Calculations on the transition state of the gas-phase reaction Al(CH3CH(CH3)O)(CH3)2 + Si(OH)3(Si(OH)3) → Al(CH3CH(CH3)O)(Si(OH)3)(CH3) + Si(OH)3(CH3) (singlet path, step 2 of 2; second reactant: a molecular model of an oxygen vacancy, which is an Si-Si bond; surface modeled: silica) with ωB97X-D3(BJ) (remark: another of the model's groups binds in the highest saddle, which may lie too low) yield a Si-C bond distance (bond that forms during the reaction) of 1.85 Å and a Si–C Mayer BO (bond made in the reaction) of 1.18.
With r²SCAN, we obtain for an O atom (bonded to 2 In and 1 Ga; to 2 In and 2 Ga without the defect; 1.67 Å from the defect) at interstitial H (charge -1; as a hydroxyl; nearest metals Ga at 2.4 Å, In at 2.5 Å, In at 2.6 Å, In at 2.6 Å and In at 2.9 Å) in In-Ga-O in the amorphous phase (In:Ga at. ratio 2:1) (remark: such values missed their lab check; a learned potential made the glass; it may ionize in a larger cell; metals trap two of the electrons, and in HSE06 such forms are almost never as stable as charge +1) a ¹⁷O QCC (C_Q) of 3.11 MHz and an electric field gradient asymmetry parameter of 0.72.
With HSE06 on r2SCAN geometries, we obtain for an O atom (bonded to 2 Ga and 1 Zn; 3.07 Å from the defect) at interstitial H (charge -1; as H on metal; nearest metals Zn at 1.6 Å, Ga at 1.7 Å, Ga at 3.5 Å, In at 3.5 Å and In at 3.6 Å) in amorphous InGaZnO_x (In/Ga/Zn molar ratio 1/1/2) (remark: such values missed their lab check; a learned potential made the glass; usually not the lowest form at this charge) a ¹⁷O QCC (C_Q) of 5.72 MHz.
With HSE06, we obtain for Al on Si's site next to Au on Si's site in diamond cubic Si (space group Fd-3m) (charge 0, spin 1, about C3v symmetry, nucleus: Si with 4 Si at 2.35 to 2.36 Å, 7.73 Å from the atom with the most spin, mean of 6 alike) (remark: the ground state is unsure; the isotropic part lacks core polarization) an eigenvalue of A(²⁹Si) closest to zero of -1.67 MHz, a median-magnitude eigenvalue of A(²⁹Si) of -1.79 MHz and a ²⁹Si principal hyperfine coupling constant of largest magnitude of -4.59 MHz.
Calculations on an O vacancy complexed with 2 F near the Al2O3/As-terminated In0.5Ga0.5As(001) heterointerface (1.0 Å into amorphous Al2O3 from interface 1, the upper As-terminated In0.5Ga0.5As(001) face against Al2O3) with HISS (remark: one site in one model; includes a wider rearrangement of the stack; not checked against measurements) yield a total detachment energy of 2 F to free atoms at unchanged charge state 0 of 11.19 eV, a binding energy of 2 F atoms with respect to free atoms, positive for bound, Fermi level at the In0.5Ga0.5As valence-band edge of 11.19 eV, a binding energy of 2 F atoms with respect to free atoms, positive for bound, Fermi level at the middle of the In0.5Ga0.5As band gap of 11.19 eV and a binding energy of 2 F atoms with respect to free atoms, positive for bound, Fermi level at the In0.5Ga0.5As conduction-band edge of 11.19 eV.
With PBEsol on HSE06 geometries, we obtain for the Al–vacancy complex (Al(Hf)–V(O)) in polar orthorhombic hafnium dioxide (space group Pca2_1) (charge +2, spin 1/2, on the O site with 4 Hf at a mean 2.18 Å, about C1 symmetry, nucleus: Hf with 6 O at 2.00 to 2.20 Å, 3.24 Å from the atom with the most spin) (remark: the electron may be partly the host's own; the isotropic part lacks core polarization) a ¹⁷⁷Hf isotropic hyperfine parameter a_iso of -3.26 MHz and a ¹⁷⁷Hf dipolar HFC A_dip (A∥ = A_iso + 2A_dip) of -0.12 MHz.
Calculations on a single Mn adatom at an A step (with a square microfacet) of Al(111) with transition-state theory on r2SCAN+rVV10 (remark: this method missed its lab check on barriers; the adatom is metastable, as it's lower once it enters or rearranges the surface; the prefactor is assumed, and may be tenfold off; only a scale, as the barrier is under 3 kT) yield a per-path rate constant for interlayer exchange down the step at 25 °C of 9.5e+11 s⁻¹, a per-path rate constant for interlayer exchange down the step at 100 °C of 1.1e+12 s⁻¹, a per-path rate constant for interlayer exchange down the step at 250 °C of 1.4e+12 s⁻¹ and a per-path rate constant for interlayer exchange down the step at 400 °C of 1.5e+12 s⁻¹.
With rev-vdW-DF2, we obtain for the band of the Si-N stretch of NH2 bonded to Si (the lower in wavenumber of 2 such; one mode per cell) at the reacting site after the step N-HfCl(NH2)2* + NH3 → N-Hf(NH2)3* + HCl (earlier: HfCl4 binds at N-H and loses Cl as HCl, then NH3 replaces the grafted group's Cl with NH2, releasing HCl (twice)) on (0001)-oriented β-Si3N4 with 6.0 NH2 and 6.0 NH surface species per nm² (supercell cross-section 1.5 nm²) (remark: the product may have lower forms) an average length of the stretching bonds of 1.758 Å.
Calculations on an ordered monolayer of the carboxylic acid C12H25NO2 (R-COOH → RCOO* + H*, R = 11-aminoundecyl, H* on a surface anion) on bare rutile SnO2(110) (4.66 molecules per nm², 2 per cell) with BEEF-vdW on rev-vdW-DF2 geometries (remark: this kind of calculation missed its lab check; sensitive to the slab's thickness; such changes were mostly too negative; not every molecule is bonded to the surface; protons moved, so the layer isn't quite the equation's product) yield a vacuum level shift ΔE_vac on coating, excluding band bending of -3.13 eV.
With PBEsol, we obtain for a periodically ordered alloy containing 1 Mn_Ga per 8 Ga lattice sites in GaAs (gallium monoarsenide) (space group F-43m) (electrically neutral F-43m cell of Ga7MnAs8, shear loading along [11-2] on (111), fully relaxed apart from the imposed shear) a shear force per unit deformed area at 1.4% shear strain of 0.36 GPa, a shear force per unit deformed area at 3.5% shear strain of 0.87 GPa, a shear force per unit deformed area at 7% shear strain of 1.63 GPa, a shear force per unit deformed area at 10.5% shear strain of 2.30 GPa, a shear force per unit deformed area at 14% shear strain of 2.90 GPa and a shear force per unit deformed area at 17.5% shear strain of 3.43 GPa.
Calculations on a Ga atom (bonded to 4 O; 2.33 Å from the defect) at an O vacancy holding two H (charge +2; as one H on metal and a hydroxyl; the missing O was bonded to 1 In and 2 Ga; nearest metals Ga at 1.9 Å, In at 1.9 Å, Ga at 3.1 Å, Ga at 3.2 Å and Ga at 3.6 Å) in amorphous InGaZnO_x (In/Ga/Zn molar ratio 2/3/1) with LAK on r2SCAN geometries (remark: such values missed their lab check; a learned potential made the glass; includes a lasting rearrangement of the glass) yield a ⁷¹Ga NMR quadrupolar coupling parameter C_Q of 18.1 MHz.
With r2SCAN+rVV10 on rev-vdW-DF2 geometries, we obtain for an ordered monolayer of the sulfonic acid C4H10O3S (R-SO3H → RSO3* + H*, R = butyl, H* on a surface anion) on bare tetragonal SrTiO3(001), SrO-ended (2.2 molecules per nm², 2 per cell) (remark: this kind of calculation missed its lab check; such changes were mostly too negative) a vacuum level shift ΔE_vac on coating, excluding band bending of 1.29 eV.